Computed values

r²SCAN+rVV10 run on Mo(110) with one threefold-site O atom per two top-layer Mo atoms (2×1 periodicity), surface Mo atom (bonded to 2 O and 10 Mo, and to Cl of the adsorbate; 1.1 Å below the adsorbate-free surface's top heavy atom) beside adsorbed atomic Cl, areal coverage of 0.89 per square nanometer finished: shortest Mo-O bond distance = 2.05 angstrom, maximum bond distance r_max(Mo–O) = 2.07 angstrom, lower end of the Mo–Mo bond-length range = 2.68 angstrom, Mo-Mo bond length (max) = 3.16 angstrom, Mo–Cl bond length to the adsorbate = 2.57 angstrom